Simulation summary

cubic barium magnesium tungstate (Ba2MgWO6) (space group Fm-3m, no. 225), in the unit cell of Ba2CdWO6
functional: r2SCANh
calculated band gap: 4.02 eV

orthorhombic GaCoS (space group Pmn21, no. 31)
functional: PET-OMat-S (machine-learned potential)
remark: without LO-TO splitting
highest zone-center phonon: 404 cm⁻¹

BaZnIn3 (space group I4mm)
functional: LDA
density of states within about 0.2 eV of the Fermi level: 0.352 states/eV per atom

rhombohedral AlRhF6 (space group R-3, no. 148)
functional: HSE06
volume: 11.6 Å³ per atom

rhombohedral Sn3SrS4 (space group R-3m, no. 166)
functional: r2SCAN
electron effective mass: 0.22 electron masses

α-boron (space group R-3m, no. 166), ε_[11-20] = -0.75%, uniaxial
functional: rMS-RPBEl
energy relative to the unstrained cell: 0.611 meV/atom
uniaxial stress, positive in tension: -3.408 GPa

monoclinic GaInCdSe2Te2 (space group C2, no. 5)
functional: PBEsol
remark: doubtful
static dielectric constant: 12.3

orthorhombic Zn5Se3Te2 (space group Imm2, no. 44)
functional: r2SCAN
formation energy: -0.72 eV per atom

orthorhombic GaNb5 (space group Cmmm, no. 65)
functional: WC
density of states within about 0.2 eV of the Fermi level: 0.890 states/eV per atom

orthorhombic BiGaO4 (space group Cmmm, no. 65)
functional: HSE06
calculated band gap: 1.09 eV

cubic MnMo2Re (space group F-43m, no. 216)
functional: r2SCAN
remark: not the ground state; doubtful
volume: 14.8 Å³ per atom

monoclinic Ga2Na2O2SSe (space group Pm, no. 6)
functional: optB88-vdW
calculated band gap: 2.31 eV